Calculated properties

With r2SCAN, we obtain for Cu1 Mg1 S4 Sn1 [Imma] a DOS-weighted average of E − EF over occupied S 3p states of -2.48 eV.
Calculations on Rb6GaAs3 [P21/m] with r2SCAN+rVV10 yield an E_hull of 0.0 meV per atom, a cohesive energy per atom of 2.28 eV atom⁻¹ and a D_calc of 3.98 g/cm3.
With r2SCAN, we obtain for Ti3Ir2Pt [P4/mmm] an average volume per atom of 15.1 Å³ per atom.
With r2SCAN, we obtain for Au4 Bi3 Ga2 [C2/m] a g(EF) of 0.41 per eV per atom.
With r2SCAN+rVV10, we obtain for C16H15CdClN2O2S [P-1] an E_hull of 221 meV per atom, a cohesive energy per atom of 4.90 eV atom⁻¹ and a D_calc of 1.82 g/cm3.
Calculations on Ba3 Sn4 Zn2 [C2/m] with r2SCAN yield an average volume per atom of 32.9 Å³ per atom.
With r2SCAN, we obtain for Al4 Au3 Mg1 Y2 [P-4m2] a formation enthalpy of -0.69 eV atom⁻¹.
With r2SCAN, we obtain for Co3 Ni6 S8 [Imm2] a number of 3d electrons per nickel atom in filled states of 8.7, a DOS-weighted average of E − EF over occupied Ni 3d states of -2.52 eV, a number of 3d electrons per cobalt atom in filled states of 7.7, a DOS-weighted average of E − EF over occupied Co 3d states of -2.38 eV, a number of 3p electrons per sulfur atom in filled states of 4.6 and a DOS-weighted average of E − EF over occupied S 3p states of -5.33 eV.
With r2SCAN, we obtain for SrPt2InGe [P21/m] a ρλ figure of merit along the worst transport axis of 21.1 ×10⁻¹⁶ Ω m².
Calculations on Mg1 Nb1 Ni4 [F-43m] with r2SCAN yield a formation enthalpy of -0.18 eV atom⁻¹.
With r2SCAN, we obtain for Au2 Ba3 In4 [C2/m] a g(EF) of 0.64 per eV per atom.
Calculations on Cs2 K1 Np2 S7 [I4/mmm] with HSE06 yield a calculated bandgap of 0.00 eV.
Calculations on DyPdGa [Pnma] with r2SCAN (remark: metallic, and in good metals electrons carry most of the heat) yield an electronic part of the thermal conductivity at 300 K derived from the electrical resistivity via the W–F law of 17 W/m-K, a Pugh's ratio B/G of 3.99, a P-wave velocity VP of 3.81 km/s, a S-wave velocity VS of 1.65 km/s, an average sound velocity of 1.87 km/s, a Debye temperature θD of 207 K and a minimal lattice thermal conductivity (k_min) of 0.55 W/m-K.
With r2SCAN, we obtain for Cu1 Pd1 Rh1 Sb1 [F-43m] a wavelength of the dip in reflectivity of 440 nm and a reflectivity at the bottom of the spectral dip of 34 %.
Calculations on AgMgF4 [P21/c] with r2SCAN yield a minimum magnesium–fluorine bond distance d_min of 1.96 Å and a minimum silver–fluorine bond distance d_min of 2.03 Å.
With r2SCAN+rVV10, we obtain for Mg1 Te2 Zn1 [I-42d] a ⟨q_Bader⟩(Mg) of 1.60 e, a ⟨q_Bader⟩(Zn) of 0.62 e and a ⟨q_Bader⟩(Te) of -1.11 e.